When MgZn3O4 (P63mc) (temperature: 300) is calculated with r²SCAN, the lattice thermal conductivity in its best direction at 300 K by the Boltzmann equation in r2SCAN is 32.22 W/(m K), the mean lattice thermal conductivity with one isotope of each element at 300 K by the Boltzmann equation in r2SCAN is 31.54 W/(m K), the share of the heat-carrying phonons' scattering that is by four-phonon collisions at 300 K by the Boltzmann equation in r2SCAN is 8.4 %, the free path beyond which half of the heat is carried at 300 K by the Boltzmann equation in r2SCAN is 175.2 nm, the lattice thermal conductivity along a at 300 K by the Boltzmann equation in r2SCAN is 28.01 W/(m K) and the lattice thermal conductivity along b at 300 K by the Boltzmann equation in r2SCAN is 28.01 W/(m K). We ran r2SCAN+rVV10 on KGaAl2SnP4 (R3m) and found that its lattice thermal conductivity in its best direction at 300 K by the Boltzmann equation in r2SCAN is 13.75 W/(m K).